Task: estimate the SG4 result for the point defect Au_Pd (8-fold site) in tetragonal Ga4Pd3Ba in P4/mmm, no. 123 (16.7% Au).
Answer: DOS within ~0.4 eV of EF 0.440 states/eV per atom

Task: estimate the GGA-PBEsol result for a neutral B interstitial in CrSn4Se8 in R-3m (26-atom cell).
Answer: DOS within ~0.4 eV of EF 0.303 states/eV per atom, spin polarization P close to the Fermi level 15.37 %, cell spin magnetic moment 5.846 μ_B and largest on-site spin moment 2.849 μ_B

Task: estimate the r²SCAN result for the point defect Lu_Mn (14-fold site) in tetragonal Mn3N2 in P4/mmm, no. 123 (1 in 24).
Answer: DOS within ~0.4 eV of EF 0.313 states/eV per atom, spin polarization P close to the Fermi level -4.29 %, cell spin magnetic moment 4.04 μ_B and largest on-site spin moment 3.570 μ_B

Q: What does GGA-PBEsol give for the point defect Au_Pd (site 2 of 4) in tetragonal Pd9V2Y in P4/mmm, no. 123 (1 in 18)?
A: The DOS within ~0.4 eV of EF is 0.744 states/eV per atom, the spin polarization P close to the Fermi level is 72.14 %, the cell spin magnetic moment is 4.406 μ_B and the largest on-site spin moment is 1.200 μ_B.

Q: What does HSE give for Ni substituting for Pt in PtCu3 in Pm-3m (1 in 8)?
A: The DOS within ~0.4 eV of EF is 0.293 states/eV per atom.

Task: estimate the HSEsol result for cubic Os4YLa in F-43m, no. 216.
Answer: DOS within ~0.4 eV of EF 0.796 states/eV per atom

Task: estimate the GGA-PBEsol result for the point defect v_Ag^{0} (next to 6 Ag and 8 Sc) in orthorhombic CuAg5Sc6 in Immm, no. 71 (24-atom cell).
Answer: DOS within ~0.4 eV of EF 1.045 states/eV per atom

Q: What does HSE give for the point defect O_N (site 1 of 3) in hexagonal Nb6TaC2N5 in P-6m2, no. 187 (20% O)?
A: The DOS within ~0.4 eV of EF is 0.200 states/eV per atom.